Simulation summary

Crystal; Symmetry; System; Theory; Binding energy of the dopant with a vacancy [eV]
hexagonal BiGa16Y7; P6/mmm; dilute-limit Bi incorporation; r²SCAN; 1.53